- asymmetric CSL grain boundary in bcc Mo (Σ = 27, 35.4°, (1 -4 1)/(-11 -4 5)) with an O interstitial, number 27 of 87 candidate sites, most stable first, ranked by a machine-learned force field, solute areal density 0.79 nm⁻²: r²SCAN (remark: not checked against measurements) segregation energy from its most stable site in bulk Mo (negative if bound) -1.91 eV